Simulation summary

With r2SCAN with a full core hole, we obtain for an O atom (of a hydroxyl; neighbours Ga at 2.11 Å (which has 5 O), Zn at 2.11 Å (6 O), In at 2.19 Å (5 O); H at 0.969 Å; 0.97 Å from the defect) at interstitial H (charge +1; as a hydroxyl; nearest metals Ga at 2.6 Å, In at 2.6 Å, Zn at 2.6 Å, Zn at 2.9 Å and Ga at 3.2 Å) in InGaZnO₄ in the amorphous phase (remark: such values missed their lab check; a learned potential made the glass; includes a lasting rearrangement of the glass) a change in oxygen K-edge X-ray absorption onset energy from that of the same atom without the defect of 1.81 eV and a shift in the center of gravity of the O K-edge absorption relative to the same atom without the defect of 0.81 eV.